RaB2H6 (space group R3m) | DFT-PBEsol | hole effective mass m_h* harmonically averaged over directions: 1.171 m0 | polycrystalline shear modulus in the Voigt-Reuss-Hill approximation: 7.74 GPa | E_Hill: 20.85 GPa | elastic constant C11: 48.91 GPa | elastic constant C12: 32.78 GPa
ordered MgS0.6Se0.4 (space group Cm) | BLYP (remark: doubtful) | hole effective mass m_h* harmonically averaged over directions: 1.056 m0
CsTlTe (space group P3m1) | DFT-PBEsol | hole effective mass m_h* harmonically averaged over directions: 0.880 m0 | polycrystalline shear modulus in the Voigt-Reuss-Hill approximation: 5.40 GPa | E_Hill: 14.44 GPa | elastic constant C11: 24.11 GPa | elastic constant C12: 9.28 GPa | elastic constant C13: 12.78 GPa
MgIn2Se2Te2 (space group C2) | DFT-PBEsol | hole effective mass m_h* harmonically averaged over directions: 0.223 m0 | polycrystalline shear modulus in the Voigt-Reuss-Hill approximation: 13.77 GPa | E_Hill: 35.31 GPa | ν (Hill average): 0.282 | longitudinal wave speed c_L in a polycrystal: 2.996 km/s | transverse sound velocity v_t of the polycrystalline aggregate: 1.651 km/s
Ba2MgF6 (space group P-3m1) | DFT-PBEsol | hole effective mass m_h* harmonically averaged over directions: 1.589 m0 | polycrystalline shear modulus in the Voigt-Reuss-Hill approximation: 36.98 GPa | E_Hill: 95.76 GPa | elastic constant C11: 126.6 GPa | elastic constant C12: 45.63 GPa
AsSeBr (space group P2_1/m) | r2SCAN+D3(BJ) | hole effective mass m_h* harmonically averaged over directions: 1.142 m0
K2CdPbO4 (space group I-42m) | DFT (r2SCAN) (remark: doubtful) | hole effective mass m_h* harmonically averaged over directions: 2.823 m0
ScNiAs (space group F-43m) | DFT-PBEsol | hole effective mass m_h* harmonically averaged over directions: 0.307 m0 | polycrystalline shear modulus in the Voigt-Reuss-Hill approximation: 74.78 GPa | E_Hill: 188.2 GPa | elastic constant C11: 222.4 GPa | elastic constant C12: 83.29 GPa
Rb2CdFCl3 (space group Immm) | r2SCAN+D3(BJ) | hole effective mass m_h* harmonically averaged over directions: 1.108 m0
Ba2MgTe2I2 (space group I4/mmm) | DFT-PBEsol | hole effective mass m_h* harmonically averaged over directions: 0.613 m0 | polycrystalline shear modulus in the Voigt-Reuss-Hill approximation: 7.70 GPa | E_Hill: 21.15 GPa | elastic constant C11: 52.44 GPa | elastic constant C12: 13.92 GPa
ordered Zn0.5Hg0.5S (space group I-42d) | DFT (r2SCAN) | hole effective mass m_h* harmonically averaged over directions: 0.286 m0 | ω_max(Γ) of the simulation cell: 316.0 cm⁻¹
ordered Ca2Se0.5S2.5 (space group Cm) | OFR2 | hole effective mass m_h* harmonically averaged over directions: 0.391 m0
In5P3S3 (space group Pmm2) | MS1 (remark: doubtful) | hole effective mass m_h* harmonically averaged over directions: 1.517 m0
Hf2NiS4 (space group Cm) | AM05+U (remark: doubtful: the gap is so narrow that the bands may be inverted) | hole effective mass m_h* harmonically averaged over directions: 0.334 m0
Mg2Cd2HgTe5 (space group Imm2) | DFT (r2SCAN) | hole effective mass m_h* harmonically averaged over directions: 0.283 m0
GePtO4 (space group P2/m) | DFT-PBEsol | hole effective mass m_h* harmonically averaged over directions: 1.586 m0 | polycrystalline shear modulus in the Voigt-Reuss-Hill approximation: 113.0 GPa | E_Hill: 291.1 GPa | ν (Hill average): 0.288 | longitudinal wave speed c_L in a polycrystal: 6.468 km/s
Rb2SiP2 (space group Ibam) | DFT-PBEsol | hole effective mass m_h* harmonically averaged over directions: 0.798 m0 | polycrystalline shear modulus in the Voigt-Reuss-Hill approximation: 11.70 GPa | E_Hill: 30.05 GPa | ν (Hill average): 0.284 | longitudinal wave speed c_L in a polycrystal: 3.605 km/s
ordered Al0.75In0.25P0.25As0.25Sb0.5 (space group Cm) | hybrid DFT (HSE06) | hole effective mass m_h* harmonically averaged over directions: 0.203 m0 | energy relative to the composition-weighted average of In4PAsSb2 and Al4PAsSb2 in their Cm forms: 30.55 meV per atom
KCdYF6 (space group P312) | r2SCAN+D3(BJ)-ATM+SOC (remark: doubtful) | hole effective mass m_h* harmonically averaged over directions: 7.319 m0
K2CdSnS4 (space group C2) | TASK | hole effective mass m_h* harmonically averaged over directions: 1.325 m0
Cs2SeCl4Br2 (space group I4/mmm) | HLE16 | hole effective mass m_h* harmonically averaged over directions: 2.936 m0
Au2CaSiTe4 (space group I-42m) | DFT-PBEsol (remark: doubtful: the gap is so narrow that the bands may be inverted) | hole effective mass m_h* harmonically averaged over directions: 0.287 m0
CsBeAs (space group P-6m2) | DFT-PBEsol | hole effective mass m_h* harmonically averaged over directions: 0.378 m0 | polycrystalline shear modulus in the Voigt-Reuss-Hill approximation: 28.12 GPa | E_Hill: 68.23 GPa | energy per atom referenced to the C2/m structure: 94.18 meV per atom | ν (Hill average): 0.213
Sr2LuAsO6 (space group Fm-3m) | BLYP | hole effective mass m_h* harmonically averaged over directions: 1.527 m0 | polycrystalline shear modulus in the Voigt-Reuss-Hill approximation: 77.47 GPa | E_Hill: 195.3 GPa | elastic constant C11: 259.0 GPa | elastic constant C12: 74.36 GPa | elastic constant C44: 68.91 GPa